First-principles data

* orthorhombic W3ReSe8 [Imm2, No. 44], S_Se (site 4 of 4), 1 out of 16: DFT (r2SCAN) density of states N(E) averaged over approximately EF ± 0.4 eV 0.168 states/eV per atom
* Mo3VSe3Te5 [P3m1], Ga substituting for Mo (site 2 of 3), 1 in 9: optB88-vdW density of states N(E) averaged over approximately EF ± 0.4 eV 0.367 states/eV per atom, DOS spin polarization near EF -3.48 %, M_tot per cell 2.762 Bohr magnetons, largest local magnetic moment (spin contribution) 1.144 Bohr magnetons
* HfSnS2Te2 [Cm], neutral Sn vacancy (next to 4 S and 2 Te), 36-atom cell: DFT (r2SCAN) (remark: doubtful: the average over energy may be far from the value at the Fermi level itself, and can even change the other way) density of states N(E) averaged over approximately EF ± 0.4 eV 0.119 states/eV per atom
* Co5NiCu2 [Pmm2], neutral Co-on-Cu antisite (next to 10 Co and 2 Cu), 32-atom cell: AM05 density of states N(E) averaged over approximately EF ± 0.4 eV 1.136 states/eV per atom, DOS spin polarization near EF -64.58 %, M_tot per cell 36 Bohr magnetons, largest local magnetic moment (spin contribution) 1.611 Bohr magnetons
* orthorhombic Ru3CuAl4 [Pmmm, No. 47], Va_Ru⁰ (14-fold site), 32-atom host supercell: DFT (r2SCAN) density of states N(E) averaged over approximately EF ± 0.4 eV 0.322 states/eV per atom
* Ba3Au3Ag2 [P21/m]: r2SCAN+SOC density of states N(E) averaged over approximately EF ± 0.4 eV 0.445 states/eV per atom
* hexagonal Ta3Nb5N8 [P-6m2, No. 187], C_N (site 1 of 4), 12.5% C-doped: LAK density of states N(E) averaged over approximately EF ± 0.4 eV 0.209 states/eV per atom
* cubic Mg3Gd [Fm-3m, No. 225]: DFT (PBEsol) (remark: not the ground state) density of states N(E) averaged over approximately EF ± 0.4 eV 1.390 states/eV per atom, DOS spin polarization near EF -64.45 %, largest local magnetic moment (spin contribution) 7.073 Bohr magnetons
* trigonal VSnS3Te [P3m1, No. 156]: DFT-LDA density of states N(E) averaged over approximately EF ± 0.4 eV 0.466 states/eV per atom, DOS spin polarization near EF 63.02 %, largest local magnetic moment (spin contribution) 1.208 Bohr magnetons
* orthorhombic Sn4C2PSe [Amm2, No. 38]: DFT (r2SCAN) density of states N(E) averaged over approximately EF ± 0.4 eV 0.187 states/eV per atom
* CoPt3Ni2Al6 [C2/m], Ga substituting for Al (next to 2 Co, 2 Ni and 4 Pt), 1 in 12: DFT (PBEsol) (remark: not the ground state) density of states N(E) averaged over approximately EF ± 0.4 eV 0.438 states/eV per atom, DOS spin polarization near EF -9.85 %, M_tot per cell 1.782 Bohr magnetons, largest local magnetic moment (spin contribution) 0.792 Bohr magnetons
* B11 TiAg [P4/nmm]: mBEEF density of states N(E) averaged over approximately EF ± 0.4 eV 0.526 states/eV per atom